formula & space group & case & method & result \\
\hline
cubic Pd & Fm-3m & substitutional Ca dopant, 1 in 27 & r2SCAN & unit-cell parameter a 3.930 Å; mean distance between the dopant and its 12 nearest neighbours 2.800 Å; lattice volume change on a per-atom basis 1.816 % \\
monoclinic Cd1 Ge1 Li2 Se3 Te1 & Cm & - & HSE06 & unit-cell parameter a 8.457 Å; unit cell dimension b 8.302 Å; c-axis lattice parameter 7.232 Å; theoretical density 4.487 g cm⁻³; avg. NN distance r$_{NN}$ 2.471 Å; avg. distance from Li to its 4 NNs 2.577 Å \\
monoclinic ordered PtSe$_{1.5}$Te$_{0.5}$ & P2/m & - & r2SCAN+rVV10 & unit-cell parameter a 6.599 Å; unit cell dimension b 3.813 Å; c-axis lattice parameter 10.52 Å \\
Hf3FeN & Cmcm & Al substituting for Fe, 1 in 6 & r2SCAN & unit-cell parameter a 3.234 Å; unit cell dimension b 11.18 Å; c-axis lattice parameter 8.642 Å; mean distance between the dopant and its 6 nearest neighbours 2.743 Å; lattice volume change on a per-atom basis 1.356 % \\